DFT results

Si2GeSn in No. 42, at 1 gigapascals; r2SCAN; lattice constant a 4.033 Å; lattice constant b 9.650 Å; lattice constant c 10.29 Å; density 4.106 g/cm³; mean distance to the nearest neighbour 2.436 Å; shortest distance from Sn to its first shell of neighbours 2.579 Å
D022 NbAl3, -2.4% (110) biaxial strain; r2SCAN; lattice constant a 3.802 Å; lattice constant c 8.372 Å; density 4.774 g/cm³; mean distance to the nearest neighbour 2.646 Å; shortest distance from Al to its first shell of neighbours 2.646 Å; longest distance from Al to its first shell of neighbours 2.827 Å [experimental value: unstrained NbAl3 (DO22, I4/mmm): density = 4.5 g/cm³ (approximate); unstrained NbAl3 (D0_22, I4/mmm): a = 3.841, c = 8.609 Å]